Simulation summary

Formula	Symmetry	Functional	Result
MgPdZn2	I4/mmm	DFT-r2SCAN	reflectance (450 nm) 64 %; reflectance (550 nm) 62 %; reflectance (633 nm) 63 %; reflectance (650 nm) 64 %
CaB5O8(OH)·H2O	P2_1/c	DFT-HSE06	calculated least direct gap 7.40 eV; calculated band gap with spin-orbit coupling 7.33 eV